DD-RSH-CAM predicts that the point defect Fᵢ in anatase TiO₂ (I4₁/amd) has a nearest-neighbour F–Ti distance, charge state -1 of 2.03 Å.